Calculated properties

PET-OMat-S (machine-learned potential) predicts that C4MoNb2Ta in Cm has a volume of 11.2 Å³ per atom. mBEEF predicts that Ba2CaB6O12 in R-3 has an energy of formation of -3.00 eV per atom. hybrid DFT (HSE06) predicts that CuDyPb in F-43m has a net moment of 1.67 μB per atom. hybrid DFT (HSE06) gives AlAu6La2 in P-3m1 a shear modulus (Hill average) of 22.27 GPa, a Young's modulus (Hill average) of 61.91 GPa, an elastic constant C11 of 116.7 GPa, an elastic constant C12 of 68.28 GPa, an elastic constant C13 of 89.94 GPa and an elastic constant C33 of 128.1 GPa. PET-OMat-S (machine-learned potential) gives Gd3In5O12 in Ia-3d a longitudinal speed of sound in a polycrystal of 5.150 km/s, a transverse speed of sound in a polycrystal of 2.655 km/s and an elastic Debye temperature of 363.4 K. DFT (r2SCAN) gives orthorhombic AgCNS (-2% strain applied along the [001] axis) a mean electron mass of 0.86 electron masses. rSCAN predicts that an atomically thin sheet of lead iodide (PbI2) (biaxial in-plane strain ε = +0.5%) has an ionization potential of 6.75 eV. GFN1-xTB (tight binding) gives GeSi5 in P-3m1 (-1% strain applied along the [0001] axis) a mean electron mass of 0.36 electron masses. PET-MAD-S 1.6 (machine-learned potential) predicts that AuIn in P21/m has a bulk modulus of 75 GPa. DFT (LDA) predicts that CS2 in Cmce (at 1 GPa) has a lowest optical phonon at the zone centre (negative if imaginary) of 61.06 cm⁻¹. HSE06+BSE predicts that magnesium hexafluorozirconate (MgZrF6) in P4/mmm (P4/mmm atomic arrangement with 67% mixed pairs) has a binding energy of the lowest direct exciton of 1.623 eV and a refractive index at 589 nm with excitons of 1.480. r2SCAN+D3(BJ)+SOC gives CSr3 in Cmme a density of states within about 0.2 eV of the Fermi level of 1.023 states/eV per atom. DFT (r2SCAN) predicts that Ca5Pt4 in C2/m (remark: doubtful: the k-mesh, or the interpolation on it, may be too coarse) has a density of states within about 0.2 eV of the Fermi level of 0.256 states/eV per atom. DFT-PBEsol predicts that K4NbO12Ta3 in Im-3m (remark: doubtful) has a hole mass (harmonic mean over directions) of 1.449 m_e. PET-MAD-S 1.6 (machine-learned potential) predicts that GaIr7 in Fm-3m (remark: without LO-TO splitting) has a top optical phonon of 222 cm⁻¹. DFT-PBEsol predicts that Hg2S7Zn5 in I-4m2 has a calculated band gap of 0.75 eV.